First-principles data

According to PBEsol on HSE06 geometries, a substitutional O impurity at the N site adjacent to a substitutional Ti impurity at the Al site in 2H-AlN (charge 0, spin 1, about Cs symmetry, nucleus: Ti with 3 N at 2.06 to 2.14 Å and 1 O at 2.16 Å, part of the defect and with the most spin) has a net spin on the atom (in its Voronoi cell) of 1.489 electrons.
According to PBEsol on HSE06 geometries, a substitutional N impurity at the O site adjacent to a substitutional Y impurity at the Zr site in baddeleyite (ZrO2) (charge -1, spin 1/2, on the O site with 4 Zr at a mean 2.21 Å, about C1 symmetry, nucleus: Zr with 6 O at 2.07 to 2.25 Å and 1 N at 2.25 Å, 2.25 Å from the atom with the most spin) (remark: this charge is never the stable one) has a net spin on the atom (in its Voronoi cell) of -0.007 electrons.
At the DD-PBE0 on HSE06 geometries level, Ca on Hf's site next to N on O's site in monoclinic HfO2 (space group P21/c) (charge -2, spin 1/2, on the O site with 4 Hf at a mean 2.20 Å, about C1 symmetry, nucleus: Hf with 6 O at 2.04 to 2.30 Å and 1 N at 2.14 Å, 2.14 Å from the atom with the most spin) shows a net spin on the atom (in its Voronoi cell) of -0.003 electrons.
According to HSE06, a substitutional Al impurity at the Zr site adjacent to a substitutional W impurity at the Hf site in ordered Hf0.5Zr0.5O2 (space group Pc) (polar orthorhombic phase, Hf and Zr in alternate (001) planes, charge 0, spin 1/2, about C1 symmetry, nucleus: Hf with 7 O at 2.06 to 2.30 Å, 3.44 Å from the atom with the most spin) has a net spin on the atom (in its Voronoi cell) of 0.004 electrons and a net d spin on the atom (in its PAW sphere) of 0.002 electrons.
According to HSE06, Ga on the P site in zinc-blende GaP (space group F-43m) (charge 0, spin 1, about C3v symmetry, nucleus: Ga with 1 Ga at 2.35 Å and 3 P at 2.36 to 2.37 Å, 2.35 Å from the atom with the most spin) (remark: the ground state is unsure) has a net spin on the atom (in its Voronoi cell) of 0.001 electrons, a net s spin on the atom (in its PAW sphere) of -0.009 electrons, a net p spin on the atom (in its PAW sphere) of -0.013 electrons and a net d spin on the atom (in its PAW sphere) of 0.012 electrons.
According to r²SCAN on HSE06 geometries, a substitutional O impurity at the As site adjacent to a substitutional Te impurity at the As site in zinc-blende GaAs (space group F-43m) (charge +1, spin 1/2, about C1 symmetry, nucleus: Ga with 4 As at 2.45 Å, 4.05 Å from the atom with the most spin, the lower in isotropic coupling's size of 2 such) (remark: this charge is never the stable one) has a net spin on the atom (in its Voronoi cell) of 0.024 electrons.
At the r²SCAN on HSE06 geometries level, a substitutional Nb impurity at the Sn site adjacent to a vacant Sn site in cassiterite (SnO2) (charge -2, spin 1/2, about C1 symmetry, nucleus: Sn with 6 O at 2.04 to 2.08 Å, 3.98 Å from the atom with the most spin) shows a net spin on the atom (in its Voronoi cell) of -0.001 electrons.
According to PBEsol on HSE06 geometries, a substitutional Hf impurity at the Si site adjacent to a substitutional N impurity at the O site in quartz (SiO2) (space group P3221) (charge +1, spin 1, about C1 symmetry, nucleus: Hf with 5 O at 1.88 to 2.86 Å and 1 N at 2.33 Å, part of the defect, 2.33 Å from the atom with the most spin) has a net spin on the atom (in its Voronoi cell) of -0.022 electrons.
At the r²SCAN on HSE06 geometries level, a substitutional In dopant adjacent to a substitutional N dopant in diamond-cubic Ge (space group Fd-3m) (at the measured lattice, charge -1, spin 1/2, about C3v symmetry, nucleus: In with 1 N at 2.32 Å and 3 Ge at 2.60 Å, part of the defect, 3.46 Å from the atom with the most spin) (remark: the cell is far too small for this state; sensitive to the k-mesh) shows a net spin on the atom (in its Voronoi cell) of 0.019 electrons.
At the PBEsol on HSE06 geometries level, a substitutional Be impurity at the Ga site adjacent to a substitutional Fe impurity at the Ga site in wurtzite GaN (charge -1, spin 5/2, about C1 symmetry, nucleus: Fe with 4 N at 1.95 to 1.99 Å, part of the defect and with the most spin) shows a net spin on the atom (in its Voronoi cell) of 3.828 electrons.
According to HSE06, an interstitial Mn atom in zinc-blende Si0.5Ge0.5 (an ordered alloy, charge +1, spin 2, about C3v symmetry, nucleus: Si with 4 Ge at 2.39 to 2.46 Å and 1 Mn at 2.52 Å, 2.52 Å from the atom with the most spin, mean of 3 alike) has a net spin on the atom (in its Voronoi cell) of 0.025 electrons, a net s spin on the atom (in its PAW sphere) of -0.003 electrons, a net p spin on the atom (in its PAW sphere) of 0.005 electrons and a net d spin on the atom (in its PAW sphere) of 0.003 electrons.
According to HSE06, Ir on Al's site in α-Al2O3 (space group R-3c) (charge +2, spin 1, about C1 symmetry, nucleus: Ir with 6 O at 1.87 to 1.98 Å, part of the defect and with the most spin) has a net spin on the atom (in its Voronoi cell) of 1.224 electrons, a net s spin on the atom (in its PAW sphere) of 0.074 electrons, a net p spin on the atom (in its PAW sphere) of 0.009 electrons and a net d spin on the atom (in its PAW sphere) of 1.239 electrons.